Q: What does CHGNet 0.3.0+D3(BJ) (machine-learned potential) give for monoclinic HfZrBr4Cl4 in #3 (+3% uniaxial strain along [100])?
A: The energy relative to the unstrained cell is 1.520 meV/atom and the uniaxial stress, positive in tension is 0.540 GPa.

Task: estimate the r2SCAN result for Ta3VO10 in Amm2 (+0.8% biaxial strain in the (001) plane).
Answer: energy relative to the unstrained cell 1.181 meV/atom and mean in-plane stress, positive in tension 1.449 GPa

Q: What does PBE give for Pb3Sn2Se2Te3 in I4mm (+1.5% uniaxial strain along [110])?
A: The energy relative to the unstrained cell is 2.209 meV/atom and the uniaxial stress, positive in tension is 1.421 GPa.

Q: What does MACE-MPA-0 (machine-learned potential) give for orthorhombic TaMo5 in #65 (+1% biaxial strain in the (001) plane)?
A: The energy relative to the unstrained cell is 5.752 meV/atom and the mean in-plane stress, positive in tension is 5.628 GPa.

Task: estimate the SevenNet-0 (machine-learned potential) result for orthorhombic Fe3Co7 in #38 (+2% biaxial strain in the (001) plane).
Answer: energy relative to the unstrained cell 5.046 meV/atom and mean in-plane stress, positive in tension 3.609 GPa

Task: estimate the PBE result for orthorhombic Ta4C3N in #42 (+3.38% shear strain between [100] and [010]) (remark: doubtful: it includes the strain energy of another functional's geometry).
Answer: energy relative to the unstrained cell 5.530 meV/atom

Task: estimate the Stillinger-Weber (force field) result for Cd2Zn2S3Se in P3m1 (+1.5% biaxial strain in the (0001) plane).
Answer: energy relative to the unstrained cell 4.476 meV/atom and mean in-plane stress, positive in tension 2.052 GPa

Task: estimate the PET-MAD-S 1.6+D3(BJ) (machine-learned potential) result for hexagonal WS2 in #194 (+3% uniaxial strain along [11-20], other dimensions held).
Answer: energy relative to the unstrained cell 12.76 meV/atom and uniaxial stress, positive in tension 7.344 GPa